DFT results

wurtzite gallium mononitride, gold interstitial, charge +2, spin 1/2, about Cs symmetry, nucleus: Ga with 4 N at 1.89 to 1.93 Å, 1.89 Å from the atom with the most spin, mean of 2 alike; HSE06; nuclear quadrupole coupling constant (NQCC) of gallium-69: 21.6 MHz; EFG asymmetry (V_xx − V_yy)/V_zz: 0.18; net unpaired spin inside the atomic Voronoi polyhedron: -0.004 electrons; l = 0 projected spin population in the atom's PAW sphere: -0.004 electrons; p-orbital spin population in the atom's PAW sphere: -0.011 electrons; integrated d spin density inside the atomic PAW sphere: 0.007 electrons